DFT results

According to PBE0-D3(BJ)/SMD//B3LYP-D4 with 12 explicit outer waters, the aqueous equilibrium [Co(NH3)3(H2O)3]³⁺ ⇌ [Co(NH3)3(OH)(H2O)2]²⁺ + H⁺ (remark: the same calculation in ωB97M-V/SMD missed its lab check; the method's mean absolute error on like measurements is 2.2 log units; a species may have a lower form) has a pK_a at 25 °C of 2.8.
At the r2SCAN-D4/SMD//B3LYP-D4 level, Sn-O bond breaking by OH⁻(aq) in SnO₂ modeled as a Sn(OH)₃-OSn(OH)₃ cluster (6 more waters included explicitly, 1 mol dm⁻³ etchant, proceeds by hydrolysis) (remark: this method missed its lab check; includes the metal's uptake of water; the metal may hold too few waters; forms with a further bridge, which can be much lower, were left out) shows a ΔG of the reactant complex vs. separated reactants (25 °C) of -172.4 kJ/mol and a relative Gibbs energy of the post-reaction complex (25 °C, separated reactants as zero) of -136.3 kJ/mol.
According to r2SCAN-D4/SMD//B3LYP-D4 with no outer waters and a literature proton hydration energy, the aqueous equilibrium [Ni(NH3)2(H2O)4]²⁺ ⇌ [Ni(NH3)2(OH)(H2O)3]⁺ + H⁺ (remark: the same calculation in ωB97M-V/SMD missed its lab check; the method's mean absolute error on like measurements is 4.0 log units) has a pK_a at 25 °C of 12.3.
According to B2GP-PLYP-D3(BJ)//ωB97X-D3(BJ), the gas-phase dissociative ionization e⁻ + MeCpH → C5H5 (SMILES [C]1=CC=CC1) + CH3⁺ + 2 e⁻ (parent molecule: 1-methylcyclopentadiene) (remark: this method's mean absolute error is over its lab check's limit) has a thermochemical onset at 0 K of 14.36 eV.
At the PBE0-D3(BJ)//ωB97X-D3(BJ) level, dissociative electron ionisation of an isolated V(SH)₄ molecule into V(SH)₃⁺, neutral SH and 2 outgoing electrons (remark: not checked against measurements) shows a thermochemical onset at 0 K of 10.83 eV.
According to PBE0-D3(BJ)//ωB97X-D3(BJ), gaseous TiBr3 (name: titanium tribromide) (remark: not checked against measurements) has an adiabatic ionization energy of 8.69 eV, an EA (vertical) of 1.87 eV, an adiabatic electron affinity E_ea of 2.25 eV and a VDE of the anion of 2.68 eV.
According to r2SCAN, Mo substituting for Si at the coincidence interface of tetragonal MoSi2(110) with Ru(0001) (area per antisite 1.24 nm², commensurate at 7:19 surface cells, twist angle of 4.2°, in-plane strains of 1.6% and 1.3% in Ru) (remark: not checked against measurements; an idealized interface, with no sites tried inside the Ru; the conductor would break within itself first) has a free-surface segregation energy from a substitutional site in bulk MoSi2 (negative if bound) (antisite atom on the Ru fracture surface) of -1.45 eV.
According to transition-state theory on HSE06-D3(BJ)//r2SCAN+rVV10, the reaction O-H* + MoO2Cl2 → O-MoO2Cl* + HCl at a full inhibitor layer of bis(dimethylamino)dimethylsilane (bound by SiMe2(NMe2)2 + H* → SiC4H12N* + C2H7N; 2.3 per nm²), less one molecule per cell, on hydroxylated ZrO₂(1̄11) in the monoclinic phase, with 4.5 bridging OH/nm² (lateral cell area 1.33 nm², under 10 Pa of gas) (remark: not checked against measurements; from a constrained structure, not a true saddle; the true top may be higher; with estimated vibrations) has a log₁₀ of the net reaction rate per surface site (s⁻¹) at 250 °C, side reactions ignored of 4.2, a log₁₀ of the net reaction rate per surface site (s⁻¹) at 400 °C, side reactions ignored of 4.2 and a log₁₀ of the net reaction rate per surface site (s⁻¹) at 550 °C, side reactions ignored of 4.1.
According to r2SCAN+rVV10, a shorted capacitor of polar (Pca21) Hf0.5Zr0.5O2 (001) between TaN(110) electrodes (8 cation planes thick, ordered alloy, rock-salt TaN strained to fit the film, abrupt single-domain model, polarization counted from cubic fluorite, at the interface that the polarization points away from) (remark: not checked against measurements; the film reconstructed here) has a 2D density of Hf(film)···N(electrode) close contacts of 3.8 per nm², a minimum distance between Hf in the film and N in the electrode of 2.52 Å, a mean interfacial bond length between film Hf and electrode N of 2.61 Å, a 2D density of Zr(film)···Ta(electrode) close contacts of 12.6 per nm², a minimum distance between Zr in the film and Ta in the electrode of 2.88 Å and a mean interfacial bond length between film Zr and electrode Ta of 3.50 Å.
At the PBEsol on r2SCAN geometries level, Ta migration by the vacancy mechanism in NiAl (space group Pm-3m) (on Ni's site, paired with a vacancy of Ni) (remark: not checked against measurements) shows an E_b(solute–vacancy), with E_b > 0 for attraction of 0.17 eV.
At the optB88-vdW//rev-vdW-DF2 level, the elementary step H₂O* → OH* + H* on O-covered Ir(111) with 5.8 preadsorbed O atoms per nm² (cell cross-section 1.03 nm^2) (remark: the same calculation in rev-vdW-DF2 missed its lab check on clean surfaces' barriers) shows a transition-state energy relative to the adsorbed reactant of 1.09 eV, a reverse reaction barrier with respect to separately adsorbed products of 0.63 eV and a change in apparent activation energy relative to the clean surface, both measured from the gas phase of 0.01 eV.
At the r2SCAN level, a Cu interstitial complexed with O-site C in monoclinic HfO₂ (space group P2₁/c) (lowest-energy configuration for each charge state) (remark: the supercell may bias an open shell's anisotropy; not checked against measurements) shows an algebraically smallest eigenvalue of P_ij, the elastic dipole tensor, in the 0 charge state (positive if the crystal expands) of 10.1 eV, a P_2 (q = 0), elastic dipole tensor eigenvalue with P_1 ≤ P_2 ≤ P_3 (positive for expansion) of 11.9 eV and a maximum eigenvalue of the elastic dipole tensor P_ij for q = 0 (positive = expansive) of 20.4 eV.